DFT results

1. gallium(III) arsenide (GaAs), pair made of Zn replacing Ga and an As-site vacancy (ZnGa–VAs), charge +2, atom: As with 1 Zn at 2.38 Å and 3 Ga at 2.43 to 2.46 Å, 2.4 Å from the defect: PBEsol ΔSCF on r2SCAN geometries (remark: such values missed their lab check; one k-point can split like atoms by about 0.3 eV) As 3d BE shift vs. pristine crystal 0.20 eV
2. aluminum arsenide (AlAs), Sn replacing Al (SnAl), charge +1, atom: As with 3 Al at 2.47 Å and 1 Sn at 2.60 Å, 2.6 Å from the defect: r2SCAN ΔSCF (remark: such values missed their lab check; one k-point can split like atoms by about 0.3 eV) As 3d BE shift vs. pristine crystal 0.64 eV, initial-state term of ΔEB(As 3d) (defective minus perfect crystal) 0.76 eV, core-hole screening component of the arsenic 3d XPS chemical shift vs. the defect-free crystal -0.12 eV
3. cubic BAs in F-43m, Bi on B's site, charge +2, atom: As with 3 B at 2.05 Å and 1 Bi at 2.51 Å, 2.5 Å from the defect: r2SCAN ΔSCF (remark: such values missed their lab check; one k-point can split like atoms by about 0.3 eV) As 3d BE shift vs. pristine crystal 1.17 eV, initial-state term of ΔEB(As 3d) (defective minus perfect crystal) 1.36 eV, core-hole screening component of the arsenic 3d XPS chemical shift vs. the defect-free crystal -0.19 eV